{"compound": "cubic TiBa6O8", "space_group": "#225", "method": "PET-MAD-S 1.6+D3(BJ) (machine-learned potential)", "volume [Å³/atom]": 20}
{"compound": "trigonal Al4CuRh", "space_group": "#156", "method": "PBEsol", "second-order elastic constant C33 [GPa]": 194.9, "second-order elastic constant C44 [GPa]": 49.59, "Drude plasma energy ħω_p averaged over directions [eV]": 6.583, "free-carrier plasma energy in the ab plane [eV]": 6.588, "ħω_p,c [eV]": 6.573, "directionally averaged resistivity–mean free path product [10⁻¹⁶ Ω m²]": 9.832}
{"compound": "tetragonal Zn6ScY", "space_group": "#123", "method": "HSE06", "second-order elastic constant C33 [GPa]": 110.0, "second-order elastic constant C44 [GPa]": 50.67, "polycrystalline Poisson's ratio ν (Hill average)": 0.269, "longitudinal sound speed in the polycrystalline material [km s⁻¹]": 4.530, "speed of sound (shear waves, polycrystal) [km s⁻¹]": 2.546, "Debye temperature ΘD from the average sound velocity [K]": 326.5}
{"compound": "orthorhombic PdNiV8", "space_group": "#65", "method": "HSE03", "calculated energy band gap [eV]": 0.0}
{"compound": "cubic Ru2VSi", "space_group": "#225", "system": "at p = 5 GPa", "method": "SevenNet-0 (machine-learned potential)", "remark": "not the ground state; without LO-TO splitting", "highest optical phonon frequency at Γ [cm-1]": 253}
{"compound": "tetragonal AuAg2", "space_group": "#139", "system": "(001) biaxial strain, ε = +1%", "method": "MACE-MPA-0 (machine-learned potential)", "ΔE vs. the undeformed cell [meV atom⁻¹]": 0.773, "average in-plane normal stress (+ tensile, − compressive) [GPa]": 0.661}
{"compound": "Ba2Lu2O5", "space_group": "P4/mmm", "system": "-1.5% biaxial strain in the (001) plane", "method": "DSH+SOC", "calculated direct gap Eg,dir [eV]": 4.705}
{"compound": "tetragonal ordered In0.25Ga0.25Al0.5N", "space_group": "#121", "method": "HSE03", "calculated direct gap Eg,dir [eV]": 2.912}
{"compound": "tetragonal ordered GaP0.4As0.4Sb0.2", "space_group": "#119", "method": "PET-OMat-S (machine-learned potential)", "second-order elastic constant C44 [GPa]": 46.63, "polycrystalline Poisson's ratio ν (Hill average)": 0.243, "empirical Vickers hardness estimate [GPa]": 5.616, "longitudinal sound speed in the polycrystalline material [km s⁻¹]": 4.793, "speed of sound (shear waves, polycrystal) [km s⁻¹]": 2.793, "Debye temperature ΘD from the average sound velocity [K]": 320.8}
{"compound": "tetragonal VTe4", "space_group": "#124", "method": "PBEsol", "bulk modulus B [GPa]": 38}
{"compound": "Al2TeSe", "space_group": "C2", "method": "LDA", "calculated energy band gap [eV]": 0.0}
{"compound": "tetragonal Pd2HfSr", "space_group": "#123", "method": "RPA@r2SCAN", "formation energy [eV atom⁻¹]": -0.6}
{"compound": "orthorhombic GaSc2YN4", "space_group": "#65", "system": "(001) biaxial strain, ε = -1.6%", "method": "HSE06", "calculated direct gap Eg,dir [eV]": 1.434}
{"compound": "trigonal ordered Ga2.5Al0.5NP2", "space_group": "#156", "system": "(11-20) biaxial strain, ε = +1.6%", "method": "r2SCAN", "(11-20) out-of-plane strain [%]": -1.092}
{"compound": "tetragonal CuMgSr", "space_group": "#129", "method": "PET-OMAD-S (machine-learned potential)", "volume [Å³/atom]": 25}
{"compound": "SnPb5Si2", "space_group": "I-4", "method": "r2SCAN+SOC", "remark": "doubtful: it includes the strain energy of another functional's geometry", "formation energy [eV atom⁻¹]": 0.3}